cubic CaTiO3 in Pm-3m / G0W0@r2SCAN / calculated excess of the least direct gap over the band gap by G0W0, before the exciton 0.51 eV